First-principles data

Formula & Case & Theory & Remark & Bader charge of the reacting O atom at the transition state [e] & Bader charge of the reacting Ru atom at the transition state [e] & Bader charge of the reacting C atom at the transition state [e] \\
\hline
a-SiO$_{2}$ with a surface OH coverage of 4.1 per nm² & reaction [C2H3O2]* + RuCpEt(CO)2 → [C2H3O2]Ru(C5H5)Et(CO)* + CO (RuCpEt(CO)2 = dicarbonyl(cyclopentadienyl)(ethyl)ruthenium) at a full inhibitor layer of acetic acid (bound by AcOH + OH* → C2H3O2* + H2O; 3.4 per nm²), 1.45 nm² surface unit cell & r2SCAN+rVV10 & an unconfirmed saddle; one patch of a glass that a learned potential made; the slab has a lower form & -1.21 & 0.91 & 1.05 \\